Computed values

Compound	Symmetry	System	Method	Formation energy [eV/atom]
monoclinic In₃P₂As	Cm	Cm order with 44% unlike pairs	PET-OMAD-S (machine-learned potential)	-0.19